Sn4Te3Se (Pm-3m) | mBEEF (remark: doubtful: the cell and its end members may not have kept one structure) | ΔH_mix relative to SnTe (Fm3̄m) and SnSe (Fm3̄m): 21.80 meV/atom